Computed values

At the HSE06 with spin–orbit coupling level, electrons in CaMg2As2 [P-3m1] shows a S (900 K, doping 1e+18 cm⁻³) of -679 uV/K, a S (900 K, doping 1e+19 cm⁻³) of -481 uV/K, a S (900 K, doping 1e+20 cm⁻³) of -284 uV/K and a S (900 K, doping 1e+21 cm⁻³) of -105 uV/K.